crystal & space group & measured & functional & formation energy per atom [eV atom⁻¹] \\
\hline
L21 MgNi$_2$Sn & - & - & r2SCAN & -0.25 \\
CsCl-type RuSi & Pm-3m & RuSi (phase not stated): formation enthalpy -84.5 kJ/mol (298 K) & SevenNet-0 (machine-learned potential) & -0.61 \\
TiNbCP & P4/mmm & - & PBEsol & -0.61 \\
delafossite ScCuO2 & R-3m & - & LDA & -2.68 \\